[r2SCAN+rVV10] cubic InSb(100)/cubic Ge(100), fit 2: interface separation energy = 1.17 J m⁻², d_min (film–substrate) = 2.61 Å, interface dipole Δ = -0.427 eV
[r2SCAN+rVV10] Cr(110) on β-gallia-type Ga2O3(100) (remark: this method failed a lab check: a work of adhesion's change between two substrates): work of interfacial separation per unit area = 1.34 J m⁻², adhesion work (no more than twice the surface energy of the metal) = 1.34 J m⁻², contact angle = 125 deg
[r2SCAN+rVV10] hexagonal TiSe(10-10)/orthorhombic Rb2PtS2(011) (remark: this method failed a lab check: work of separation): interface separation energy = 0.318 J m⁻²
[r2SCAN+rVV10] cubic Au(100)/tetragonal BaS3(100) (remark: this method failed a lab check: work of separation): interface separation energy = 0.954 J m⁻²
[r2SCAN+rVV10] cubic CoSi2(110)/trigonal Ta2N(10-10): interface separation energy = 3.60 J m⁻², d_min (film–substrate) = 2.04 Å, contact potential difference Φ(CoSi2) − Φ(Ta2N) = 0.830 eV
[r2SCAN+rVV10] cubic FeNi3(111)/hexagonal NbGe2(0001): interface separation energy = 3.94 J m⁻², d_min (film–substrate) = 2.39 Å, contact potential difference Φ(FeNi3) − Φ(NbGe2) = 0.853 eV
[r2SCAN+rVV10] orthorhombic Ag5SbS4(010)/hexagonal BaAgP(11-20): interface separation energy = 1.14 J m⁻², d_min (film–substrate) = 2.12 Å, interface dipole Δ = 1.69 eV
[r2SCAN+rVV10] cubic CoAl(111)/tetragonal Ag2BaGeS4(100) (remark: this method failed a lab check: work of separation): interface separation energy = 2.13 J m⁻²
[r2SCAN+rVV10] cubic Ta(111)/rhombohedral RbDyS2(0001) (remark: this method failed a lab check: work of separation): interface separation energy = 0.299 J m⁻²
[r2SCAN+rVV10] cubic LaCd(100)/tetragonal ZrO2(001) (remark: this method failed a lab check: work of separation): interface separation energy = 1.66 J m⁻²
[r2SCAN+rVV10] hexagonal Hf(0001)/cubic Al(111): interface separation energy = 3.36 J m⁻², d_min (film–substrate) = 2.72 Å, contact potential difference Φ(Hf) − Φ(Al) = 0.512 eV
[r2SCAN+rVV10] Sn(100) on TiO2-terminated SrTiO3(001) (remark: this method failed a lab check: a work of adhesion's change between two substrates): work of interfacial separation per unit area = 0.610 J m⁻², adhesion work (no more than twice the surface energy of the metal) = 0.614 J m⁻², contact angle = 88.0 deg
[r2SCAN+rVV10] orthorhombic TiSi(110)/tetragonal Ba3SiO5(112) (remark: this method failed a lab check: work of separation): interface separation energy = 1.08 J m⁻²
[r2SCAN+rVV10] orthorhombic Na2PtO2(001)/orthorhombic YScO3(100): interface separation energy = 0.937 J m⁻², d_min (film–substrate) = 2.20 Å, interface dipole Δ = -1.72 eV
[r2SCAN+rVV10] cubic ScAs(100)/tetragonal Ca4P2O(001) (remark: this method failed a lab check: work of separation): interface separation energy = 0.715 J m⁻²
[r2SCAN+rVV10] orthorhombic CoGe2(111)/orthorhombic ScAlN2(100) [wurtzite (11-20)] (remark: this method failed a lab check: work of separation): interface separation energy = 1.82 J m⁻²